First-principles data

crystal; symmetry; case; theory; principal component of A(¹⁴N) with the smallest absolute value [MHz]; intermediate-magnitude principal value of the ¹⁴N hyperfine tensor [MHz]; principal ¹⁴N hyperfine coupling constant of largest magnitude [MHz]; core-polarization contribution to the ¹⁴N isotropic hyperfine coupling constant [MHz]
β-Si3N4; No. 176; substitutional boron impurity at the silicon site (BSi), charge 0, spin 1/2, about Cs symmetry, nucleus: N with 1 B at 1.58 Å and 2 Si at 1.73 Å, 2.64 Å from the atom with the most spin, mean of 2 alike; HSE06; 0.84; 0.92; 4.73; -1.09
hexagonal GaN; -; interstitial iron (Fe_i), charge +1, spin 3/2, about C3v symmetry, nucleus: N with 4 Ga at 1.95 to 2.00 Å, 2.47 Å from the atom with the most spin, mean of 3 alike; HSE06; 4.45; 4.71; 6.89; -0.32
Si2N2O; No. 36; substitutional aluminum impurity at the silicon site (AlSi), charge +1, spin 1, about C1 symmetry, nucleus: N with 2 Si at 1.69 to 1.71 Å and 1 Al at 1.79 Å, 2.9 Å from the atom with the most spin; HSE06; 1.49; 1.75; 7.19; -1.93